Mg2Sc2Hf (I4/mmm) | PET-MAD-S 1.6 (machine-learned potential) | G_VRH 26.51 GPa | E_VRH 67.75 GPa | elastic stiffness constant C11 102.6 GPa | elastic stiffness constant C12 12.30 GPa | elastic stiffness constant C13 40.58 GPa | elastic stiffness constant C33 66.43 GPa